Compound, Symmetry, Functional, Reciprocal of the direction-averaged inverse hole effective mass [m₀]
Sn2TiC3, P63mc, TASK, 0.471